orthorhombic TaPtSi4 [Amm2, no. 38] / r²SCAN (remark: doubtful: it includes the strain energy of another functional's geometry) / formation energy from the elements: -0.1 eV per atom
trigonal In5BN6 [P3m1, no. 156] / PBEsol / formation energy from the elements: 0.1 eV per atom